Simulation summary

* amorphous Si2N2O terminated with 1.7 NH2, 3.4 OH and 3.4 NH groups per nm², etch step (*N)(*O)2Si(NH2) + HF(g) → (*N)(*O)2SiF + NH3(g) (HF replacing NH2), at the Si atom initially bonded to two O (1.63, 1.64 Å) and two N (1.71, 1.72 Å), 1.71 Å bond cleaved, 1.18 nm² surface cell: r2SCAN+rVV10 (remark: one patch of a glass that a learned potential made; one site of one small amorphous model; the surface is metastable, as it has a lower form) vibrational zero-point correction to ΔE‡ with respect to the pre-reaction adsorption complex 0.05 eV, ZPE(TS) − ZPE(separated reactants) 0.14 eV, ZPE correction to E_ads (before reaction) 0.09 eV
* α-cristobalite SiO2(101) with 4.9 NH2 per nm², etch step (*O)2SiF2 + HF(g) + NH3(g) → (*O)SiF3 + *OH + NH3(g) (HF breaking the Si-O back bond, with NH3 as the proton's relay; once the site has reacted with 1 HF), 1.63 nm² cell: r2SCAN+rVV10 (remark: the saddle covers only part of the step; the surface is metastable, as it has a lower form) vibrational zero-point correction to ΔE‡ with respect to the pre-reaction adsorption complex 0.00 eV, ZPE(TS) − ZPE(separated reactants) 0.16 eV
* clean InAs(001)-β2(2×4), reaction CCl4(g) → CCl3* + Cl* (dissociative adsorption; CCl3 goes to the As atom and Cl to the In atom) at a threefold atom at the trench's edge and the dimer atom that it bears (bare In and bare As), 2.96 nm² cell: r2SCAN+rVV10 (remark: its electronic state is in doubt) ΔE_ZPE of the intrinsic activation barrier (adsorbed state → TS) -0.03 eV, ΔZPE of the transition state relative to the separated reactants -0.02 eV
* fully H-terminated diamond(111) (1 ML, one H per top-layer C), etch step (*C)3CH + CH3(g) → (*C)3C• + CH4(g) (CH3• taking H), periodic slab with a lateral area of 0.88 nm²: r2SCAN+rVV10 vibrational zero-point correction to ΔE‡ with respect to the pre-reaction adsorption complex -0.08 eV, ZPE(TS) − ZPE(separated reactants) -0.05 eV, ZPE correction to E_ads (before reaction) 0.03 eV, ZPVE term in ΔE_r (sep. reactants → sep. products) 0.06 eV
* H:In0.5Ga0.5P(001)-2×2, reaction Ga(C2H5)3(g) + H* → Ga(C2H5)2* + C2H6(g) (exchange with a surface group; the molecule's C atom bonds to the surface group's H atom, and the rest of the molecule stays on the surface) at a surface P atom, each dimer carrying one hydrogen atom, supercell area 1.28 nm²: r2SCAN+rVV10 (remark: one random arrangement of the alloy) ΔE_ZPE of the intrinsic activation barrier (adsorbed state → TS) -0.07 eV, ΔZPE of the transition state relative to the separated reactants -0.06 eV, ΔZPE_ads before reaction 0.01 eV, change in the reaction energy on including ZPE, for separated reactants going to separated products 0.06 eV
* (111) surface of germanium with every outermost atom terminated by a single hydrogen atom, etch step (*Ge)GeHCl2 + HF(g) + H2O(g) → *GeH + GeHCl2F(g) + H2O(g) (HF breaking the last Ge-Ge back bond, with H2O as the proton's relay), periodic slab with a lateral area of 1.25 nm²: r2SCAN+rVV10 vibrational zero-point correction to ΔE‡ with respect to the pre-reaction adsorption complex 0.00 eV, ZPE(TS) − ZPE(separated reactants) 0.16 eV, zero-point contribution to the pre-reaction co-adsorption energy of the two molecules 0.16 eV, ZPVE term in ΔE_r (sep. reactants → sep. products) 0.00 eV
* F/NH-terminated β-Si3N4(0001) (6.0 F/nm², 6.0 NH/nm²), etch step (*N)2(*NH)SiF + HF(g) + HF(g) → (*N)(*NH)SiF2 + *NH + HF(g) (HF breaking the Si-N back bond (to *N), with a second HF as the proton's relay), periodic slab with a lateral area of 1.50 nm²: r2SCAN+rVV10 (remark: the saddle may be that of another motion) vibrational zero-point correction to ΔE‡ with respect to the pre-reaction adsorption complex 0.04 eV, ZPE(TS) − ZPE(separated reactants) 0.19 eV
* clean GaAs(001)-c(4×4)β surface, reaction NH3(g) → NH2* + H* (dissociative adsorption) at the two atoms of one dimer (bare As and bare As), mid-block dimer, 1.28 nm² periodic cell: r2SCAN+rVV10 ΔE_ZPE of the intrinsic activation barrier (adsorbed state → TS) -0.14 eV, ΔZPE of the transition state relative to the separated reactants -0.10 eV, ΔZPE_ads before reaction 0.04 eV
* (10-10) LaCl3 surface, ligand transfer Cl* + Zn(C2H5)2 → C2H5* + ZnCl(C2H5), which hands C2H5 to a top La atom (originally bonded to 8 Cl), lateral cell area of 1.96 nm²: r2SCAN+rVV10 change in zero-point energy from the adsorbed state to the transition state -0.06 eV, zero-point correction to the apparent activation barrier, measured from the separated reactants -0.02 eV, zero-point energy correction to the pre-reaction adsorption energy 0.04 eV, zero-point correction to ΔE_r, non-interacting reactants to non-interacting products -0.02 eV
* 4H-SiC(0001), with one H on each top Si atom, etch step (*C)3Si• + COF2(g) → (*C)3SiF + COF(g) (the dangling bond taking F from COF2), 0.98 nm² cell: r2SCAN+rVV10 (remark: on the hexagonally stacked one of this polytype's two terraces) vibrational zero-point correction to ΔE‡ with respect to the pre-reaction adsorption complex -0.08 eV, ZPE(TS) − ZPE(separated reactants) -0.07 eV, ZPE correction to E_ads (before reaction) 0.01 eV, ZPVE term in ΔE_r (sep. reactants → sep. products) -0.07 eV
* pristine In0.5Ga0.5As(110), etch step *AsH + HCl(g) → Cl (on 1 In) + *AsH-H (HCl splitting its H-Cl bond; once the site has reacted with 1 HCl), periodic slab with a lateral area of 1.46 nm²: r2SCAN+rVV10 (remark: the alloy is an ordered stand-in) vibrational zero-point correction to ΔE‡ with respect to the pre-reaction adsorption complex -0.07 eV, ZPE(TS) − ZPE(separated reactants) -0.05 eV, ZPE correction to E_ads (before reaction) 0.02 eV, vibrational zero-point correction to the product energy with respect to the infinitely separated reactants 0.03 eV
* otherwise adsorbate-free Si(001)(2×1) whose topmost atomic layer is Ge, reaction SbH* → Sb* + H* (decomposition of an adsorbed fragment; the group's H moves to a surface Ge atom that is bonded to its site) bridging neighbouring atoms of two dimers in one row (Ge and Ge), periodic cell with a 2.36 nm² cross section: r2SCAN+rVV10 zero-point correction to the activation barrier -0.06 eV